Computed values

Compound & Symmetry & Case & Functional & Remark & Formation energy from the elements [eV atom⁻¹] \\
\hline
MnRu$_{2}$Sb & P4/mmm & - & PET-OMat-S (machine-learned potential) & - & -0.03 \\
SnGeSe$_{4}$ & P222$_{1}$ & 2 + 2 superlattice & DFT-PBEsol & - & -0.24 \\
MgYCuP$_{2}$ & P3m1 & - & PET-OMAD-S (machine-learned potential) & - & -0.95 \\
LiNbO3-type ZnSnO$_{3}$ & R3c & - & optB88-vdW & doubtful: it includes the strain energy of another functional's geometry & -1.70 \\